DFT results

- GeSb2S4, sheet, two layers, parallel, S over Ge: rev-vdW-DF2 (remark: doubtful) electron work function 6.19 eV
- Ge2P2Te, sheet, two layers, turned 180°, P over a deeper P: PBE+D3 electron work function 5.00 eV
- Ta2SiS2, sheet, two layers, parallel, S over Ta: PBE+D3(BJ) electron work function 5.09 eV
- C (carbon), sheet, two layers, parallel, C over C: r2SCAN+rVV10 (remark: doubtful) electron work function 4.30 eV
- MoSTe, sheet, two layers, parallel, Te over Mo: r2SCAN+D3(BJ) (remark: doubtful) electron work function 5.99 eV
- CoCl2 (cobalt chloride), sheet, two layers, parallel, Cl over Cl: DFT-LDA electron work function 6.23 eV
- FeBr2 (iron(II) bromide), sheet, two layers, parallel, Br over Fe: DFT-LDA electron work function 5.38 eV
- GaCBr, sheet, two layers, parallel, Br over Ga: PBE+D3(BJ)+SOC electron work function 5.49 eV
- B2CTe, sheet, two layers, parallel, B over Te: rev-vdW-DF2 (remark: doubtful) electron work function 3.33 eV
- CoO2 (cobalt dioxide), sheet, two layers, turned 180°, O over O: r2SCAN+D3(BJ) electron work function 8.10 eV
- NbS2 (niobium disulfide), sheet, two layers, parallel, S over S: DFT-LDA electron work function 6.33 eV
- GeBiSbS4, sheet, two layers, turned 180°, S over a deeper S: DFT-LDA (remark: doubtful) electron work function 6.30 eV
- B2S2Te, sheet: DFT-LDA electron work function 3.79 eV
- HfSeTe, sheet, two layers, turned 180°, Te over Te: DFT (r2SCAN) (remark: doubtful) electron work function 4.81 eV
- ScSbSe2Te, sheet, two layers, parallel, Te over Sb: LDA+SOC (remark: doubtful) electron work function 4.18 eV
- BSb (boron antimonide), sheet, two layers, turned 180°, Sb over Sb: rev-vdW-DF2 (remark: doubtful) electron work function 4.46 eV
- HfSTe, sheet, two layers, parallel, Te over S: PBE+D3(BJ) (remark: doubtful) electron work function 4.77 eV
- CrSe2 (chromium diselenide), sheet, two layers, turned 180°, Se over Cr: r2SCAN+rVV10 electron work function 6.06 eV
- VS2 (vanadium disulfide), sheet, two layers, parallel, S over V: PBE+D3(BJ) electron work function 5.96 eV
- TaS2 (tantalum disulfide), sheet, two layers, turned 180°, S over S: DFT-LDA electron work function 6.27 eV
- GeSSe, sheet, two layers, turned 180°, S over Ge: PBEsol+D3 (remark: doubtful) electron work function 5.66 eV
- ZnIn2S4 (zinc indium sulfide), sheet: DFT-LDA (remark: doubtful) electron work function 6.82 eV
- GeSb2Te4 (GST124), sheet, two layers, turned 180°, Te over a deeper Te: DFT (PBE) (remark: doubtful) electron work function 3.83 eV
- YCl, sheet, two layers, turned 180°, Cl over Cl: PBE+D3(BJ) electron work function 4.77 eV
- VSSe, sheet, two layers, parallel, Se over S: PBE+D3(BJ) (remark: doubtful) electron work function 5.48 eV
- TaSSe, sheet, two layers, turned 180°, Se over S: rev-vdW-DF2 (remark: doubtful) electron work function 5.85 eV
- NbSe2, sheet, two layers, turned 180°, Se over Nb: PBE+D3(BJ) electron work function 5.55 eV
- GeSe2, sheet, two layers, turned 180°, Se over Se: PBE+D3(BJ) electron work function 5.51 eV
- TaSTe, sheet: DFT (r2SCAN) (remark: doubtful) electron work function 4.18 eV
- Tl2PbGeTe2, sheet, two layers, turned 180°, Te over Pb: optB88-vdW electron work function 5.16 eV
- Cd2PCl, sheet: DFT-LDA (remark: doubtful) electron work function 4.91 eV
- TiS2 (titanium disulfide), sheet: DFT (PBE) (remark: doubtful) electron work function 5.72 eV